Calculated properties

[r2SCAN+U] ZnVO(PO4) (space group C2/c, monoclinic): average QTAIM charge of Zn = 1.37 e, average QTAIM charge of V = 2.03 e, average QTAIM charge of P = 3.87 e, average QTAIM charge of O = -1.45 e
[r2SCAN+U+rVV10] CsNiRhBr6 (space group P312, trigonal): average QTAIM charge of Cs = 0.87 e, average QTAIM charge of Ni = 1.02 e, average QTAIM charge of Rh = 0.74 e, average QTAIM charge of Br = -0.44 e
[DFT (r2SCAN)] NaTeF5 (space group Pnma): average QTAIM charge of Na = 0.92 e, average QTAIM charge of Te = 2.77 e, average QTAIM charge of F = -0.74 e
[r2SCAN+rVV10] Tl2AcSbTe4 (space group P2/m): average QTAIM charge of Tl = 0.46 e, average QTAIM charge of Ac = 1.87 e, average QTAIM charge of Sb = 0.69 e, average QTAIM charge of Te = -0.87 e
[DFT (r2SCAN)] CsLu(BH4)4 (space group I4_1/a, tetragonal): average QTAIM charge of Cs = 0.91 e, average QTAIM charge of Lu = 2.05 e, average QTAIM charge of B = 1.76 e, average QTAIM charge of H = -0.63 e
[DFT (r2SCAN)] ZrTiPd6 (space group P4/mmm): average QTAIM charge of Zr = 1.81 e, average QTAIM charge of Ti = 1.56 e, average QTAIM charge of Pd = -0.56 e
[DFT (r2SCAN)] Sc2Ni4AlSi3 (space group P-4m2, tetragonal): average QTAIM charge of Sc = 1.64 e, average QTAIM charge of Ni = -1.18 e, average QTAIM charge of Al = 1.87 e, average QTAIM charge of Si = -0.14 e
[DFT (r2SCAN)] Ca2Ag2Sn (space group P4/mbm, tetragonal): average QTAIM charge of Ca = 1.38 e, average QTAIM charge of Ag = -0.95 e, average QTAIM charge of Sn = -0.86 e
[DFT (r2SCAN)] LiBeAs (space group P4/nmm, tetragonal): average QTAIM charge of Li = 0.89 e, average QTAIM charge of Be = 1.57 e, average QTAIM charge of As = -2.45 e
[DFT (r2SCAN)] Sr2MnAlS5 (space group P1, triclinic): average QTAIM charge of Sr = 1.55 e, average QTAIM charge of Mn = 1.34 e, average QTAIM charge of Al = 2.34 e, average QTAIM charge of S = -1.36 e
[DFT (r2SCAN)] Zr2Ir6B (space group Fm-3m, cubic): average QTAIM charge of Zr = 1.91 e, average QTAIM charge of Ir = -0.68 e, average QTAIM charge of B = 0.23 e
[DFT (r2SCAN)] AgZn4Ga2 (space group P1, triclinic): average QTAIM charge of Ag = -0.29 e, average QTAIM charge of Zn = 0.07 e, average QTAIM charge of Ga = -0.01 e
[DFT (r2SCAN)] LaSbO (space group C2/m, monoclinic): average QTAIM charge of La = 1.97 e, average QTAIM charge of Sb = -0.60 e, average QTAIM charge of O = -1.38 e
[DFT (r2SCAN)] ScTaPt4 (space group C2/m, monoclinic): average QTAIM charge of Sc = 1.65 e, average QTAIM charge of Ta = 1.62 e, average QTAIM charge of Pt = -0.82 e
[DFT (r2SCAN)] Ra2EuWO6 (space group Fm-3m, cubic): average QTAIM charge of Ra = 1.62 e, average QTAIM charge of Eu = 1.73 e, average QTAIM charge of W = 3.03 e, average QTAIM charge of O = -1.33 e
[r2SCAN+rVV10] LiSrPuSe3 (space group P2_1/m, monoclinic): average QTAIM charge of Li = 0.86 e, average QTAIM charge of Sr = 1.53 e, average QTAIM charge of Pu = 1.72 e, average QTAIM charge of Se = -1.37 e
[DFT (r2SCAN)] Ag3Ga5 (space group Pmm2, orthorhombic): average QTAIM charge of Ag = -0.12 e, average QTAIM charge of Ga = 0.07 e
[DFT (r2SCAN)] Sc2Ag2C (space group R-3m): average QTAIM charge of Sc = 1.63 e, average QTAIM charge of Ag = -0.52 e, average QTAIM charge of C = -2.22 e
[DFT (r2SCAN)] La4AcN5 (space group Immm, orthorhombic): average QTAIM charge of La = 1.81 e, average QTAIM charge of Ac = 1.93 e, average QTAIM charge of N = -1.84 e
[DFT (r2SCAN)] SrAgScSe2S (space group Cmcm): average QTAIM charge of Ag = 0.19 e, average QTAIM charge of Sr = 1.54 e, average QTAIM charge of Sc = 1.83 e, average QTAIM charge of Se = -1.18 e, average QTAIM charge of S = -1.20 e
[DFT (r2SCAN)] LaZn3Ga4 (space group P4/mmm, tetragonal): average QTAIM charge of La = 1.48 e, average QTAIM charge of Zn = -0.30 e, average QTAIM charge of Ga = -0.14 e
[r2SCAN+rVV10] K2AgAsI6 (space group R3, rhombohedral): average QTAIM charge of K = 0.85 e, average QTAIM charge of Ag = 0.32 e, average QTAIM charge of As = 0.65 e, average QTAIM charge of I = -0.44 e
[DFT (r2SCAN)] EuGe(BO3)2 (space group R-3, rhombohedral): average QTAIM charge of Eu = 1.69 e, average QTAIM charge of Ge = 2.62 e, average QTAIM charge of B = 2.42 e, average QTAIM charge of O = -1.52 e
[DFT (r2SCAN)] Tl2BaMo2O8 (space group R-3m, rhombohedral): average QTAIM charge of Tl = 0.84 e, average QTAIM charge of Ba = 1.69 e, average QTAIM charge of Mo = 2.66 e, average QTAIM charge of O = -1.09 e
[r2SCAN+rVV10] La2YZrAs4 (space group P2/m, monoclinic): average QTAIM charge of La = 1.59 e, average QTAIM charge of Y = 1.78 e, average QTAIM charge of Zr = 1.79 e, average QTAIM charge of As = -1.69 e
[DFT (r2SCAN)] Ta4NiAs (space group I422, tetragonal): average QTAIM charge of Ta = 0.67 e, average QTAIM charge of Ni = -1.21 e, average QTAIM charge of As = -1.48 e
[DFT (r2SCAN)] Ag2NbO2(PO4) (space group C2/m, monoclinic): average QTAIM charge of Ag = 0.73 e, average QTAIM charge of Nb = 2.82 e, average QTAIM charge of P = 3.88 e, average QTAIM charge of O = -1.36 e
[DFT (r2SCAN)] Cr2FeIr8 (space group C2/m, monoclinic): average QTAIM charge of Cr = 1.04 e, average QTAIM charge of Fe = 0.84 e, average QTAIM charge of Ir = -0.37 e
[DFT (r2SCAN)] V5Ru2Rh (space group I4/mmm, tetragonal): average QTAIM charge of V = 0.82 e, average QTAIM charge of Ru = -1.36 e, average QTAIM charge of Rh = -1.40 e
[DFT (r2SCAN)] Y3Cu4In7 (space group C2/m): average QTAIM charge of Y = 1.62 e, average QTAIM charge of Cu = -0.50 e, average QTAIM charge of In = -0.41 e
[DFT (r2SCAN)] Nb2S3 (space group P2_1/m, monoclinic): average QTAIM charge of Nb = 1.54 e, average QTAIM charge of S = -1.03 e
[r2SCAN+rVV10] C9H7ClO2 (space group P2_1/c, monoclinic): average QTAIM charge of C = 0.19 e, average QTAIM charge of H = 0.15 e, average QTAIM charge of O = -1.24 e, average QTAIM charge of Cl = -0.27 e